DFT results

| Compound | System | Theory | Remark | Ir 4f7/2 binding energy (referenced to the Fermi level, calibrated to one measured line) [eV] | E<sub>B</sub>(Ir 4f7/2) − E<sub>B</sub>(substrate Ir 4f7/2) [eV] | Initial-state term of ΔE<sub>B</sub>(Ir 4f7/2) relative to the substrate line [eV] | ΔBE_final(Ir 4f7/2) vs. substrate peak [eV] |
|---|---|---|---|---|---|---|---|
| Ir(111) (clean surface) | surface Ir atom (bonded to 9 Ir, and to Sn of the adsorbate; 0.1 Å above the adsorbate-free surface's top heavy atom) beside reacted Sn(NMe2)4 (split into C6H18N3Sn (on Ir) and C2H6N (on Ir)), surface coverage 0.98 nm⁻² | r2SCAN ΔSCF on r2SCAN+rVV10 geometries | its lab check passed, but had no case like this; other products may be lower | 60.53 | -0.28 | -0.41 | 0.13 |